At the HSE06+D3(BJ) level, SnHf<sub>2</sub>S<sub>4</sub>Se<sub>2</sub> (space group P3m1) (under biaxial strain of -0.75% in the (0001) plane) shows a computed smallest direct gap of 2.047 eV and a median energy of the optical transitions of 5.691 eV.